When InGa3Te2S2 [Pm] is calculated with rev-vdW-DF2, the ΔHf is -0.41 eV per atom.
When La3Co3Bi [No. 176] is calculated with DFT-HSE06 (remark: doubtful: it includes the strain energy of another functional's geometry), the ΔHf is -0.38 eV per atom.